First-principles data

[r2SCAN meta-GGA] added nitrogen atom in amorphous Ru70Ta30, in one cell, at the highest saddle of the easiest endless path, with nearby atoms Ru 1.94, Ru 2.00, Ru 2.00, Ta 2.27, Ta 2.46, Ta 2.60 Å away (remark: a learned potential made the glass): ν_imag of N, frozen host, lowest of three modes = 153 1/cm, frequency of the second-lowest of the three nitrogen vibrational modes with the host held fixed = 403 1/cm, ω_max of the three N vibrational modes in the frozen-host approximation = 691 1/cm